HSE06 hybrid DFT predicts that rhombohedral Ba₂BiSbO₆ has a calculated minimum direct band gap of 4.03 eV, a density ρ of 7.46 g cm⁻³ and an energy relative to competing phases of -10 meV per atom.